Computed values

r²SCAN run on monoclinic Ta6S finished: formation energy per atom = -0.3 eV/atom
r²SCAN run on Re3GaN6 in P6322 finished: formation energy per atom = -0.2 eV/atom
r²SCAN run on Al2Ag6Co in I4/mmm finished: formation energy per atom = -0.1 eV/atom
r²SCAN run on HfMgS2 in P63/mmc finished: formation energy per atom = -1.6 eV/atom
r²SCAN run on Pd5Ni2 in I4/mmm finished: formation energy per atom = 0.0 eV/atom
r²SCAN run on TiW2Au in P4/nmm finished: formation energy per atom = -0.2 eV/atom
HSE06 run on GaBeMgF7 in P213 finished: formation energy per atom = -3.2 eV/atom
r²SCAN run on Hf2CuBTe2 in P3m1 finished: formation energy per atom = -0.6 eV/atom